Simulation summary

compound, symmetry, method, volume [Å³ per atom]
HfBaS₃, "C2/m, #12", PET-OMAD-S (machine-learned potential), 24.6